Calculated properties

| crystal | case | method | remark | result |
|---|---|---|---|---|
| amorphous form of InGaZnO₄ | Ga atom (bonded to 4 O; 3.67 Å from the defect) at interstitial H (charge -1; as H on metal; nearest metals Zn at 1.7 Å, Zn at 1.8 Å, Ga at 3.0 Å, Ga at 3.0 Å and Zn at 3.2 Å) | HSE06 on r2SCAN geometries | such values missed their lab check; a learned potential made the glass; usually not the lowest form at this charge | quadrupole interaction constant C_Q of the ⁷¹Ga nucleus -12.6 MHz |
| amorphous form of Ga₂O₃ | Ga atom (bonded to 4 O; 2.54 Å from the defect) at interstitial H (charge -1; as H on metal; nearest metals Ga at 1.6 Å, Ga at 2.5 Å, Ga at 2.6 Å, Ga at 2.8 Å and Ga at 3.7 Å) | r²SCAN | such values missed their lab check; a learned potential made the glass; usually not the lowest form at this charge; includes a lasting rearrangement of the glass | quadrupole interaction constant C_Q of the ⁷¹Ga nucleus 20.4 MHz; quadrupole asymmetry parameter η 0.33 |
| amorphous InGaZnO_x (In/Ga/Zn molar ratio 1/1/4) | Ga atom (bonded to 4 O; 3.86 Å from the defect) at interstitial H (charge -1; as H on metal; nearest metals Zn at 1.6 Å, Zn at 1.9 Å, Zn at 2.6 Å, Zn at 2.8 Å and Zn at 2.9 Å) | HSE06 on r2SCAN geometries | such values missed their lab check; a learned potential made the glass; usually not the lowest form at this charge; includes a lasting rearrangement of the glass | quadrupole interaction constant C_Q of the ⁷¹Ga nucleus -22.5 MHz |
| non-crystalline In-Ga oxide of metal composition In:Ga = 1:5 | Ga atom (bonded to 5 O; to 6 O without the defect; 2.26 Å from the defect) at an O vacancy (charge 0; the missing O was bonded to 4 Ga; nearest metals Ga at 1.3 Å, Ga at 1.6 Å, Ga at 2.3 Å, Ga at 2.3 Å and Ga at 3.4 Å) | r²SCAN | such values missed their lab check; a learned potential made the glass | quadrupole interaction constant C_Q of the ⁷¹Ga nucleus 20.3 MHz; quadrupole asymmetry parameter η 0.43 |
| amorphous In-Ga-Zn oxide (In:Ga:Zn = 2:2:1) | Ga atom (bonded to 5 O at 1.82 to 2.07 Å), defect-free, quenched sample 7 | r²SCAN | such values missed their lab check; a learned potential made the glass | quadrupole interaction constant C_Q of the ⁷¹Ga nucleus -16.5 MHz; quadrupole asymmetry parameter η 0.68 |
| amorphous InGaZnO_x (In/Ga/Zn molar ratio 1/3/2) | Ga atom (bonded to 4 O; 3.22 Å from the defect) at an O vacancy holding one H (charge +1; as H on metal; the missing O was bonded to 1 In, 1 Ga and 2 Zn; nearest metals Ga at 1.8 Å, Zn at 1.9 Å, In at 2.4 Å, Zn at 2.6 Å and Ga at 3.6 Å) | LAK on r2SCAN geometries | such values missed their lab check; a learned potential made the glass | quadrupole interaction constant C_Q of the ⁷¹Ga nucleus 14.8 MHz |